DFT results

When FeBaBr4 [I4122] is calculated with HSE, the computed E_g is 3.54 eV.
We ran HSE on BeTlBr3 [C2/m] and found that its computed E_g is 4.42 eV.
When HfBaP2 [R-3m] is calculated with HSE, the computed E_g is 0.00 eV.
We ran r2SCAN+rVV10 on C12H10Br2Te [I41] and found that its computed E_g is 3.00 eV.